Calculated properties

Al2Hf2O7 (Fd-3m) / GGA-PBEsol / enthalpy of formation -3.17 eV/atom
Mg2Hf5O12 (P1) / r²SCAN / total (electronic + ionic) dielectric constant 18.8 [experimental value: Mg2Hf5O12 (phase not stated): static permittivity 22 (polycrystalline single-phase film)]
Ca5Sn2Te8 (Immm) / r²SCAN / shear modulus G 21 GPa / Young's modulus 52 GPa
Cd2TeSe (Pna21) / HSE / volume per atom 32.0 A^3/atom
Sr4Ag3As4 (P63/mmc), Va_Sr[0] / r²SCAN / change in net spin moment caused by a single vacancy 0.00 Bohr magnetons
Ag12Re4O16Te3Se (R3) / HSE / calculated band gap 1.97 eV
GdIn7Se20 (P1) / r²SCAN+rVV10 / shear modulus G 9 GPa / Young's modulus 23 GPa
TiMn2Co4Sb3 (P3m1), neutral Co vacancy, Co-rich / r²SCAN / ΔEf 0.11 eV